At the HSE06+D3(BJ) level, Sc2CF2 in R-3m (+0.75% shear deformation between [11-20] and [0001]) shows a calculated bandgap energy of 1.84 eV.
According to rVV10, C8H16N2O8S2 in P-1 (remark: doubtful: the cell isn't fully relaxed) has a calculated direct band gap of 3.190 eV.
According to DFT (PBEsol), LaIr2In9 in P6/mmm has a formation enthalpy of -0.20 eV/atom.
At the r2SCAN+rVV10 level, In2Ga2SSe3 in Pm (-3.6% biaxial strain in the (001) plane) shows a calculated bandgap energy of 1.82 eV.
At the WC level, TiOsFeAl in F-43m shows a density of states N(E) averaged over approximately EF ± 0.2 eV of 0.858 states/eV per atom, a mean carrier speed at the Fermi energy of 2.645 10⁵ m/s, a spin polarization near the Fermi level of -48.38 % and a highest spin magnetic moment among all atomic sites of 0.763 μB.
At the PET-MAD-S 1.6 (machine-learned potential) level, Cd4SSe2Te in I-42m (remark: without LO-TO splitting) shows an ω_max(Γ) of 256 cm⁻¹.
In the lab, ZrAl3 (tetragonal, I4/mmm) shows a Young's modulus of 196 GPa. At the SevenNet-0 (machine-learned potential) level, D022 ZrAl3 in I4/mmm shows a shear modulus (VRH average) of 37.40 GPa, an E_VRH of 100.9 GPa, an elastic stiffness coefficient c11 of 158.4 GPa, an elastic stiffness coefficient c12 of 131.2 GPa, an elastic stiffness coefficient c13 of 70.38 GPa and an elastic stiffness coefficient c33 of 151.9 GPa.
According to MACE-MPA-0 (machine-learned potential), Co2PdSe4 in P1 (Cm ordered phase) has a ΔE relative to the C2/m configuration of 31.03 meV per atom.
At the DFT (PBEsol) level, BaPdBi2 in Cmcm shows a lowest ω_opt(Γ) (< 0 if imaginary) of 21.11 cm⁻¹.
At the DFT (PBEsol) level, Ni6CoSi7 in P4/mmm (in the unit cell of Ru6CoSi7) shows a calculated bandgap energy of 0.00 eV.
According to rVV10, Pt3Ni4Cu in I4/mmm (at 10 GPa) (remark: doubtful) has a magneto-crystalline anisotropy energy per atom (positive values indicate an easy axis) of 0.387 meV per atom, an E_MCA/V (easy axis positive) of 4.885 MJ/m³ and an element-resolved orbital moment for the most magnetic element of 0.024 μB.
At the DFT (r2SCAN) level, CaCoF5 in C2/m shows a V/N of 14.5 A^3/atom.
According to DFT-LDA, SiSb4Te7 in P-3m1 (remark: doubtful: the gap is so narrow that the bands may be inverted) has a conduction-band effective mass of 0.11 m_e.
According to DFT (PBEsol), VFeCoNi in Pmmm (on the lattice of VRuCoNi) (remark: doubtful) has an element-resolved orbital moment for the most magnetic element of 0.051 μB.
According to PET-OMat-S (machine-learned potential), Ag2PdAuSn2 in P4/nmm has a shear modulus (VRH average) of 14.53 GPa, an E_VRH of 41.14 GPa, an elastic stiffness coefficient c11 of 99.73 GPa, an elastic stiffness coefficient c12 of 79.75 GPa, an elastic stiffness coefficient c13 of 66.31 GPa and an elastic stiffness coefficient c33 of 105.7 GPa.
According to DFT (PBEsol), MgLa3Ru in Pm-3m has a V/N of 32.5 A^3/atom.
According to DFT (r2SCAN), Ca2Co2Cu in Immm (parallel spin configuration) (remark: doubtful) has a magnetic moment of 0.43 μ_B/atom.
According to PBEsol+SOC, SrAu2B2 in Fddd has a calculated bandgap energy of 0.00 eV.
At the DFT (r2SCAN) level, Mo3Re5 in P4/mmm (in the unit cell of Mo3Cr5) shows a density of states N(E) averaged over approximately EF ± 0.2 eV of 0.715 states/eV per atom.
At the DFT (r2SCAN) level, BaSrAl4O8 in P1 (remark: doubtful) shows a hole effective mass (harmonic mean over directions) of 9.266 m_e.
According to DFT (r2SCAN), UCoSb in F-43m (remark: doubtful) has a density of states N(E) averaged over approximately EF ± 0.2 eV of 2.158 states/eV per atom, a mean carrier speed at the Fermi energy of 0.576 10⁵ m/s, a spin polarization near the Fermi level of 99.14 % and a highest spin magnetic moment among all atomic sites of 2.342 μB.
According to TM, Pt7Co4 in P-1 (remark: doubtful: it includes the strain energy of another functional's geometry) has a formation enthalpy of -0.05 eV/atom.
According to DFT-LDA, TaTiMoPd in P4mm (remark: doubtful: it includes the strain energy of another functional's geometry) has a formation enthalpy of -0.31 eV/atom.
According to DFT (PBEsol), Ba2SnGeO6 in P4/mmm (remark: without LO-TO splitting) has an ω_max(Γ) of 689 cm⁻¹.
At the vdW-DF2 level, MnN2Se2 in P-3m1 (+3% biaxial strain in the (0001) plane, other dimensions held) shows a calculated bandgap energy of 0.00 eV.
According to DFT (r2SCAN), ZrNb2VN4 in P2/m (spin polarisation off) has a density of states N(E) averaged over approximately EF ± 0.4 eV of 0.574 states/eV per atom and an energy relative to the solution obtained from ferromagnetic initial spins of 460.4 meV per V atom.
At the PBEsol+DMFT level, Fe5B2Si in I4/mcm (at 12 GPa) shows a highest long-lived on-site d-electron moment in the paramagnetic (PM) phase of 0.720 μB, a max. instantaneous d moment of 1.847 μB and a quasiparticle mass enhancement 1/Z of 1.968.
According to DFT (r2SCAN), CoRuNi4Zn2C2 in I4/mmm has a formation enthalpy of -0.03 eV/atom.
At the PET-OMat-S (machine-learned potential) level, CoPdNi4 in C2/m (uniaxial strain ∥ [100]: -1.5%) shows an E_strain of 1.129 meV per atom and a σ (uniaxial, tension positive) of -2.031 GPa.
According to PET-OMAD-S (machine-learned potential), Ga4Al3N2As5 in R3m (remark: without LO-TO splitting) has an ω_max(Γ) of 704 cm⁻¹.
According to DFT (PBEsol), AlB2-type HfB2 in P6/mmm (+3% uniaxial strain along [1-100], other dimensions held) has a density of states N(E) averaged over approximately EF ± 0.2 eV of 0.109 states/eV per atom, an E_strain of 15.24 meV per atom and a σ (uniaxial, tension positive) of 16.80 GPa.
According to DFT-LDA, TaCo2Al5 in I4/mmm (at 6 GPa) has a V/N of 12.7 A^3/atom.